{"compound": "Ca2MgRh3", "space_group": "P63/mmc", "system": "(10-10) surface, 4.7 Å film", "method": "r²SCAN+rVV10", "density of states within about 0.2 eV of the Fermi level [states/eV per atom]": 0.955}
{"compound": "Sc5Ru4In", "space_group": "P4/mmm", "system": "(101) surface, 12.6 Å film", "method": "HISS", "density of states within about 0.2 eV of the Fermi level [states/eV per atom]": 0.456}
{"compound": "TaPt2", "system": "(001) surface slab, ≈10 Å thick, Pt → Pd substitution at the outermost Pt sites", "method": "WC", "density of states within about 0.2 eV of the Fermi level [states/eV per atom]": 0.796}
{"compound": "orthorhombic Mg5In6Ga", "space_group": "Immm, no. 71", "system": "(001) surface plane, 20.2 Å slab", "method": "DFT-r2SCAN", "remark": "doubtful", "density of states within about 0.2 eV of the Fermi level [states/eV per atom]": 0.360}
{"compound": "rhombohedral Ga2Al3", "space_group": "R-3m, no. 166", "system": "(10-11) surface plane, 5.0 Å slab", "method": "vdW-DF-C09", "remark": "doubtful", "density of states within about 0.2 eV of the Fermi level [states/eV per atom]": 0.358}
{"compound": "Ag5Cu2", "space_group": "C2/m", "method": "DFT-HSE06", "density of states within about 0.2 eV of the Fermi level [states/eV per atom]": 0.229}
{"compound": "SrScSb", "space_group": "P4/nmm", "method": "WC", "density of states within about 0.2 eV of the Fermi level [states/eV per atom]": 1.284}
{"compound": "Ba2AuCu", "space_group": "R3m", "system": "(11-20) surface, 11.4 Å film", "method": "mBEEF", "density of states within about 0.2 eV of the Fermi level [states/eV per atom]": 0.649}
{"compound": "monoclinic V5Al2", "space_group": "C2/m, no. 12", "system": "(100) surface plane, 4.6 Å slab", "method": "DFT-HSE06", "density of states within about 0.2 eV of the Fermi level [states/eV per atom]": 0.678}
{"compound": "tetragonal BaZn2Si2", "space_group": "I4/mmm, no. 139", "system": "(100) surface plane, 6.7 Å slab", "method": "DFT-PBEsol", "density of states within about 0.2 eV of the Fermi level [states/eV per atom]": 0.397}
{"compound": "tetragonal BaSrBiF2", "space_group": "I4mm, no. 107", "method": "HSE12s", "density of states within about 0.2 eV of the Fermi level [states/eV per atom]": 0.143}
{"compound": "cubic Ba2As", "space_group": "Fm-3m, no. 225", "method": "vdW-DF2", "density of states within about 0.2 eV of the Fermi level [states/eV per atom]": 1.798, "mean Fermi velocity [10⁵ m/s]": 2.482}
{"compound": "triclinic Au3Ge2", "space_group": "P-1, no. 2", "system": "(110) surface plane, 8.9 Å slab", "method": "r²SCAN-L", "remark": "doubtful", "density of states within about 0.2 eV of the Fermi level [states/eV per atom]": 0.360}
{"compound": "monoclinic TaMo", "space_group": "C2/m, no. 12", "system": "(100) surface plane, 4.0 Å slab", "method": "DFT-HSE06", "density of states within about 0.2 eV of the Fermi level [states/eV per atom]": 0.794}
{"compound": "hexagonal BaPd2Ga", "space_group": "P63/mmc, no. 194", "system": "(10-10) surface plane, 7.6 Å slab", "method": "DFT-PBEsol", "remark": "doubtful", "density of states within about 0.2 eV of the Fermi level [states/eV per atom]": 0.659}
{"compound": "orthorhombic Sc6Ag5Sn", "space_group": "Immm, no. 71", "system": "(001) surface plane, 21.7 Å slab", "method": "vdW-DF2", "density of states within about 0.2 eV of the Fermi level [states/eV per atom]": 1.152}
{"compound": "V7Fe6", "space_group": "R-3m", "system": "(10-11) surface, 4.0 Å film", "method": "DFT-PBEsol", "remark": "doubtful", "density of states within about 0.2 eV of the Fermi level [states/eV per atom]": 1.487, "spin polarisation near the Fermi level [%]": -19.21, "largest spin moment on one atom [μB]": 2.215}
{"compound": "tetragonal Co2Pt", "space_group": "I4/mmm, no. 139", "method": "DFT-HSE06", "density of states within about 0.2 eV of the Fermi level [states/eV per atom]": 0.360, "spin polarisation near the Fermi level [%]": -39.71, "largest spin moment on one atom [μB]": 2.127}
{"compound": "hexagonal Ti4C2GeSn", "space_group": "P-6m2, no. 187", "system": "(11-20) surface plane, 4.7 Å slab", "method": "r²SCAN+rVV10", "density of states within about 0.2 eV of the Fermi level [states/eV per atom]": 0.511}
{"compound": "trigonal Nb4V2C3", "space_group": "P31m, no. 157", "method": "DFT-r2SCAN", "density of states within about 0.2 eV of the Fermi level [states/eV per atom]": 0.406}
{"compound": "tetragonal Sr2NiH5", "space_group": "I4mm, no. 107", "method": "DFT (LDA)", "density of states within about 0.2 eV of the Fermi level [states/eV per atom]": 0.255}
{"compound": "hexagonal W3MoC4", "space_group": "P-6m2, no. 187", "system": "(11-20) surface plane, 7.2 Å slab", "method": "optPBE-vdW", "remark": "doubtful", "density of states within about 0.2 eV of the Fermi level [states/eV per atom]": 0.396}
{"compound": "hexagonal Y3NiAl3Ge2", "space_group": "P-62m, no. 189", "system": "(10-10) surface plane, 6.0 Å slab", "method": "r²SCAN+rVV10", "density of states within about 0.2 eV of the Fermi level [states/eV per atom]": 0.350}
{"compound": "hexagonal CoAl3", "space_group": "P63/mmc, no. 194", "system": "(0001) surface plane, 7.5 Å slab", "method": "r²SCAN+rVV10", "density of states within about 0.2 eV of the Fermi level [states/eV per atom]": 0.568}
{"compound": "PtSbAs", "space_group": "P21/c", "system": "(100) surface, 12.5 Å film", "method": "DFT-HSE06", "density of states within about 0.2 eV of the Fermi level [states/eV per atom]": 0.173}
{"compound": "Sc6SiSe5", "system": "(010) surface slab, ≈12-Å-thick layer, film plane {110} in the underlying cubic frame", "method": "DFT (LDA)", "density of states within about 0.2 eV of the Fermi level [states/eV per atom]": 0.618}
{"compound": "DyTiGe", "system": "(001) surface slab, ca. 8 Å thick", "method": "PBEsol+SOC", "density of states within about 0.2 eV of the Fermi level [states/eV per atom]": 2.454, "largest spin moment on one atom [μB]": 4.505, "largest orbital moment on one atom, in size [μB]": 2.951}
{"compound": "rhombohedral Zr3NbC2N2", "space_group": "R-3m, no. 166", "system": "(11-20) surface plane, 8.1 Å slab", "method": "vdW-DF", "density of states within about 0.2 eV of the Fermi level [states/eV per atom]": 0.407}
{"compound": "rhombohedral Ag4Al3", "space_group": "R3m, no. 160", "system": "(11-20) surface plane, 4.4 Å slab", "method": "DFT-PBEsol", "remark": "doubtful", "density of states within about 0.2 eV of the Fermi level [states/eV per atom]": 0.468}
{"compound": "tetragonal BaZn2InSn", "space_group": "P4/nmm, no. 129", "system": "(100) surface plane, 4.6 Å slab", "method": "HISS", "density of states within about 0.2 eV of the Fermi level [states/eV per atom]": 0.487}
{"compound": "trigonal In3Cu2Co2Sb3", "space_group": "P3m1, no. 156", "method": "DFT-PBEsol", "density of states within about 0.2 eV of the Fermi level [states/eV per atom]": 0.478, "shear modulus (Hill average) [GPa]": 36.48, "Young's modulus (Hill average) [GPa]": 96.71, "elastic constant C11 [GPa]": 139.7, "elastic constant C12 [GPa]": 82.28, "elastic constant C13 [GPa]": 67.42}
{"compound": "tetragonal ZrTaC2", "space_group": "P4/nmm, no. 129", "system": "(100) surface plane, 9.6 Å slab", "method": "DFT-r2SCAN", "remark": "doubtful", "density of states within about 0.2 eV of the Fermi level [states/eV per atom]": 0.383}